First-principles data

PBEsol predicts that Rh2Nb (P63/mmc, #194) has a resistivity times mean free path, ρλ (in the basal plane) of 15.57 10⁻¹⁶ Ω m², a resistivity times mean free path, ρλ (along c) of 6.343 10⁻¹⁶ Ω m², a Poisson's ratio (Hill average) of 0.373, a longitudinal speed of sound in a polycrystal of 5.641 km/s, a transverse speed of sound in a polycrystal of 2.537 km/s and an elastic Debye temperature of 346.3 K.

PBEsol gives Sr2PdAgP2 (P-6m2) a resistivity times mean free path, ρλ (in the basal plane) of 18.43 10⁻¹⁶ Ω m², a resistivity times mean free path, ρλ (along c) of 9083 10⁻¹⁶ Ω m², a Poisson's ratio (Hill average) of 0.273, a longitudinal speed of sound in a polycrystal of 4.695 km/s, a transverse speed of sound in a polycrystal of 2.622 km/s and an elastic Debye temperature of 310.2 K.